## amorphous HfO2 surface at a coverage of 6.7 OH per nm², C atom (bonded to 3 C) of intact adsorbed benzaldehyde, coverage 0.84 per nm²
r2SCAN ΔSCF on r2SCAN+rVV10 geometries results
remark: not checked against measurements; one small patch, and a learned potential made the glass
core-level C 1s binding-energy shift (relative to C bonded to 3 C in gaseous benzaldehyde): -0.63 eV
initial-state part of the C 1s shift (relative to C bonded to 3 C in gaseous benzaldehyde): 0.48 eV
final-state (screening) part of the C 1s shift (relative to C bonded to 3 C in gaseous benzaldehyde): -1.11 eV

## the gas-phase reaction TeH(tBu) → TeH + tBu
a collision-limit estimate on r2SCAN-D4//PBE0-D3(BJ) results
remark: not checked against measurements; spin-orbit coupling is treated only roughly
upper-limit estimate of log10(k∞ / s⁻¹) at T = 200 °C: -0.7
upper-limit estimate of log10(k∞ / s⁻¹) at T = 300 °C: 2.6
upper-limit estimate of log10(k∞ / s⁻¹) at T = 400 °C: 4.8

## ZnS (#216), 1/2[1-10](111) slip, in the shuffle set, with 2×10²⁰ free holes per cm³
LDA on r2SCAN geometries results
remark: not checked against measurements
γ_usf with in-plane atomic positions held fixed and relaxation along the plane normal: 992 mJ/m²

## a-InGaZnO4 model prepared by cooling at 270 K/ps, In atom (bonded to 7 O; 3.67 Å from the defect) at an O vacancy holding one H (charge -1; as H on metal; the missing O was bonded to 1 In, 1 Ga and 1 Zn; nearest metals Zn at 1.6 Å, In at 2.0 Å, Ga at 2.5 Å, Zn at 3.1 Å and Zn at 3.5 Å)
LAK on r2SCAN geometries results
remark: such values missed their lab check, which had only other elements; a learned potential made the glass; it may ionize in a larger cell; metals trap two of the electrons, and in HSE06 such forms are almost never as stable as charge +1; includes a lasting rearrangement of the glass; the sign means little, as η is near 1
¹¹⁵In NQCC (C_Q): 105 MHz

## amorphous Ga-Zn oxide (Ga:Zn = 1:5), Zn atom (with a share of the trapped electrons; neighbours O at 2.07, 2.17 and 2.21 Å; H at 1.74 Å; nearest metal Zn at 2.43 Å; 1.69 Å from the defect) at an O vacancy holding one H (charge -1; as H on metal; the missing O was bonded to 4 Zn; nearest metals Zn at 1.7 Å, Zn at 2.1 Å, Zn at 2.2 Å, Zn at 2.7 Å and Ga at 3.1 Å)
HSE06 ΔSCF on r2SCAN geometries results
remark: not checked against measurements; a learned potential made the glass; it may ionize in a larger cell; metals trap two of the electrons, and in HSE06 such forms are almost never as stable as charge +1; without the cell's charged background, about 0.2 eV higher per unit of positive charge
core-electron binding energy shift ΔCEBE of Zn 2p from the Zn mean in the defect-free film: -0.33 eV

## C14 Laves phase Cu3Mg2Si
r2SCAN + Boltzmann transport results
remark: this method missed its lab check
electron-phonon resistivity at 373 K along [100]: 13.2 uOhm cm
ρc(373 K), phonon-limited: 5.74 uOhm cm
direction-averaged phonon-limited resistivity at 373 K: 9.20 uOhm cm

## gaseous InH2(OEt)⁻, doublet, anion of: ethoxodihydridoindium
ωB97X-D3(BJ) results
OEt Hirshfeld spin population: 0.07

## amorphous Si3N4, reaction Si-N + NH3 → Si-NH2 + H-N of one molecule with one Si-N bond, at one 1.84 Å bond picked as typical, with the attacked Si bonded to 4 N, and the leaving N to 3 Si at angles of 102° and 118° to the bond
rev-vdW-DF2 on r2SCAN+rVV10 geometries results
remark: the same calculation in r2SCAN+rVV10 missed its lab check on reaction energies; a learned potential made the glass; other bonds change too
energy of the product minus that of the free molecule plus the empty glass: 1.56 eV

## wurtzite-type GaN with scandium substituted on 41.7% of the cation sites, (0001) film at +3% biaxial strain, one quasi-random Ga28Sc20N48 cell, single domain
r2SCAN results
remark: the same calculation in r2SCAN+rVV10 missed its lab check
effective piezoelectric coefficient d33,f of a clamped film along the film normal: 22.75 pm/V

## an extra Mo atom in amorphous ZrB2, relaxed from the largest voids, mean over sites
PBEsol on r2SCAN geometries results
remark: the same calculation in r2SCAN missed its lab check; a learned potential made the glass; some hops end in hardly any well; single hops understate the barrier to diffusion
minimum migration energy for one hop: 2.80 eV
E_sol at the TS of the minimum-barrier hop (vs. bulk Mo): 2.98 eV

## CH3OH* → CH3O* + H* on Ni/Si-terminated NiSi(111)
r2SCAN+rVV10//rev-vdW-DF2 results
remark: the same calculation in rev-vdW-DF2 missed its lab check
reaction barrier measured from the adsorbed reactant: 0.31 eV
transition-state energy referenced to the vapour-phase reactant: -0.73 eV

## gas-phase dissociative electron attachment e⁻ + SiMe2(OEt) → SiMe2⁻ + OEt
B2GP-PLYP-D3(BJ)//ωB97X-D3(BJ) results
remark: not checked against measurements; a structure keeps a stray imaginary mode
thermochemical threshold Eth(0 K): 3.41 eV

## Hf(NH)F3/HfN(100) with mixed Hf/N termination
rev-vdW-DF2 results
Bader charge on the adsorbate (net): -1.12 e
adsorption-induced work function change at a coverage of one adsorbate per 1.03 nm²: 0.18 eV
ω_max of the adsorbate (harmonic): 3454 cm^-1

## PtSi (#62), Cl interstitial (Cl_i)
PBEsol + defect scattering theory results
remark: not checked against measurements; the crystal distorts easily, so it may depend on the cell; a host atom left its site as it relaxed
Tr(Δρ0)/(3c) (c → 0): 48.8 μΩ cm per at.%
dρ_0,a/dc (c → 0): 54.3 μΩ cm per at.%
specific residual resistivity along the b axis (dilute limit): 40.2 μΩ cm per at.%
Δρ0,c per at.% in the dilute limit: 51.8 μΩ cm per at.%

## pristine molybdenum (110) substrate, C atom (bonded to 3 H and In, and to Mo of the surface) of intact adsorbed InMe3, coverage 0.89 per nm²
PBEsol ΔSCF on r2SCAN+rVV10 geometries results
remark: its lab check passed, but had no case like this; partly dissociated, with a bond stretched by over 18%; at best metastable, as a reacted form is lower
C 1s core-electron binding energy (CEBE) from EF on a scale anchored to one measured line: 283.24 eV

## a shorted capacitor of tetragonal (P4mm) PbTiO3 (001) between RuO2-ended SrRuO3(001) electrodes, 17 cation planes thick, ending in PbO, cubic perovskite SrRuO3 strained to fit the film, abrupt single-domain model, with Sr in place of all the outermost cations at its top interface, polarized away from the top interface
TASK on r2SCAN+rVV10 geometries results
remark: not checked against measurements; sensitive to spin; a band edge is near the Fermi level in r2SCAN+rVV10, so carriers may spill into the film
normal component of the electric field within the film (negative if directed against the polarisation): -5.1 MV/cm

## (2×2)-O/Ru(0001) (0.25 ML, hcp hollow), C atom (bonded to H and 2 C, and to Ru of the surface; C-C 1.42 to 1.51 Å, C-surface Ru 2.17 Å) of intact adsorbed thiophene, coverage 0.99 per nm²
r2SCAN on r2SCAN+rVV10 geometries results
remark: partly dissociated, with a bond stretched by over 18%; a bond of the surface opens
ground-state q_Bader(C): -0.12 e
Bader charge of C with the core hole (hole charge included): -1.16 e
adsorbate's uptake of Bader electrons in response to core ionisation (overstates the charge transfer): 0.82

## wurtzite-type AlN with lutetium substituted on 33.3% of the cation sites, (0001) film at -3% biaxial strain, one quasi-random Al32Lu16N48 cell
r2SCAN results
remark: not checked against measurements
κ⊥ (static, perpendicular to c, fixed strain): 9.13
c-axis static dielectric constant, strain-clamped: 10.83

## polar Pca2₁ Hf0.5Zr0.5O2 with cation-site La and anion-site F fractions of 12.5% and 6.25% respectively, stress-free, one quasi-random Hf14Zr14La4O60F4 cell, lowest unconstrained path found for polarization reversal in 32 formula units
r2SCAN+rVV10 results
remark: not checked against measurements
ferroelectric switching barrier: 39.7 meV per formula unit

## gaseous Cd(OH)⁺, singlet, cation of: hydroxocadmium
ωB97X-D3(BJ) results
ω_harm (mode 1 of 3, numbered by increasing wavenumber): 608 cm^-1
ω_harm (mode 2 of 3, numbered by increasing wavenumber): 897 cm^-1
ω_harm (mode 3 of 3, numbered by increasing wavenumber): 3807 cm^-1

## rutile TiO2 with 1 Ti replaced by Mg and 1 oxygen vacancy in a supercell of 8 formula units, lowest arrangement found, (110) film clamped to the lattice of MoO2, space group P1, the ideal rutile cell's axes a ≤ b
PBEsol results
remark: not checked against measurements; for one orientation of the dopants; undoped rutile TiO2 comes out much too soft; includes local shifts around the defects
mean Ti polar displacement along the a axis: 0.019 Å
avg. Ti polar shift ∥ b: 0.023 Å
c component of the average Ti polar displacement: 0.075 Å

## RhSi (#62), off-center N_Rh
r2SCAN results
remark: may depend on the cell's size
Ω_rel (supercell size: 192 sites): -0.9 Å³
nearest defect atom–Si distance: 1.75 Å
off-center displacement of the N defect atom: 1.21 Å
Bader net charge of the nitrogen atom forming the defect: -2.20 e

## aqueous reaction of water with the SiGe model cluster GeH2(OH)-SiH3 that breaks the Ge–Si bond, 3 further explicit waters, in pure water, direct path with no adduct
PBE0-D3(BJ)/SMD//B3LYP-D4 results
remark: this method missed its lab check
ΔG(separated reactants → reactant complex) at 25 °C: 8.0 kJ/mol
ΔG(separated reactants → TS1) at 25 °C for Ge–Si cleavage with Ge–O formation and H transfer: 162.2 kJ/mol
Gibbs free energy change from the separated reactants to the bond-cleaved intermediate bearing a new group on the central atom at 25 °C: 142.1 kJ/mol
G_rel of the product complex (25 °C, reference: infinitely separated reactants): 3.7 kJ/mol

## AlN(10-10) terminated by Al–NH2 and N–H groups (one per surface Al and N, respectively), reaction N-AlMeCl* + H → N-AlCl(CH2)* + H2 (hydrogen abstraction by a radical; following N-H* + AlMe2Cl → N-AlMeCl* + CH4; the grafted Al is bonded to one N and one NH2 of the surface), 0.93 nm² cell
RPBE//r2SCAN+rVV10 results
remark: not checked against measurements
energy of reaction ΔEr (reactants and products both separated): -0.27 eV
reaction energy from isolated reactants to adsorbed products (before desorption): -0.24 eV
ΔE_des (gaseous product): -0.02 eV

## α-AlF3(11-20), reaction Al* + 3 F* + 2 Hhfac(g) → Al vacancy + AlF(hfac)2(g) + 2 HF(g) at a top Al atom (originally bonded to 5 F), 1.39 nm² cell
ωB97M-V//r2SCAN+rVV10 results
remark: r2SCAN+rVV10 missed its lab check on which materials etch
overall reaction energy, normalised to the number of atoms removed: 2.98 eV

## the gas-phase dissociative electron attachment e⁻ + CoI(CO) → Co(CO) + I⁻
PBE0-D3(BJ)//ωB97X-D3(BJ) results
remark: not checked against measurements
thermochemical threshold Eth(0 K): 0.63 eV

## amorphous SiO2 with 4.1 Si-CH3 per nm², O atom (in a molecule with no bond to the surface; bonded to H and C; donating an H bond to O) of intact adsorbed hexafluoroacetylacetone (enol), coverage 0.69 per nm²
r2SCAN+rVV10 results
remark: one small patch, and a learned potential made the glass; at best metastable, as a reacted form is lower
bond length d(O-H): 1.00 Å
bond length d(O-C): 1.30 Å
d(H···O) of the donated H-bond: 1.69 Å
height above the topmost non-hydrogen atom of the adsorbate-free surface: -2.7 Å

## N2 on mono-H-terminated Ge(100)-(2×1), both dimer atoms carrying one H each, coverage 0.78 per nm², intact
rev-vdW-DF2//r2SCAN+rVV10 results
remark: not checked against measurements
electronic adsorption energy ΔE_ads, exothermic negative: -0.10 eV

## TS geometry for migration of atomic boron into the NiAl(110) surface terminated by both Al and Ni, 1.4 B atoms/nm², between its most stable site on the surface and that up to 2.15 Å deep
rev-vdW-DF2 results
maximum host-atom displacement Δr_max: 0.85 Å
elastic energy of the host crystal: 1.61 eV

## the gas-phase dissociative electron attachment e⁻ + ZrCl2I → ZrCl2 + I⁻
CCSD(T)//ωB97X-D3(BJ) results
remark: not checked against measurements
thermochemical threshold Eth(0 K): 0.83 eV

## pristine iridium (111) substrate, F atom (bonded to Ir of the surface; one of 2 alike) of reacted F2 (split into 2 × F (on Ir)), coverage 0.98 per nm²
PBEsol ΔSCF on r2SCAN+rVV10 geometries results
remark: not checked against measurements; other products may be lower
F 1s core-level shift (CLS) in binding energy from F bonded to F in the free F2 molecule, after addition of the adsorbate-free work function: -9.26 eV

## an extra Cu atom in amorphous HfAl2O5, Fermi level at mid-gap
r2SCAN results
remark: not checked against measurements; a learned potential made the glass
thermodynamically stable charge state: 1 e